Computed values

Within PBEsol against the same structure, NbIrGe (Pnma) (compare: structure) is found to have a relative energy ΔE_PBEsol referenced to the lower-energy structure reported for the trial of 34 meV per atom.